Computed values

We ran optB88-vdW//r2SCAN+rVV10 on tetraisopropoxohafnium adsorbed on a full inhibitor layer of acetic acid (bound by AcOH + OH* → C2H3O2* + H2O; 3.4 per nm²) on amorphous SiO2 with 4.1 OH per nm² (1.45 nm² cell) (remark: not checked against measurements; one patch of a glass that a learned potential made; the slab has a lower form) and found that its molecular adsorption energy (negative if bound) is -1.94 eV.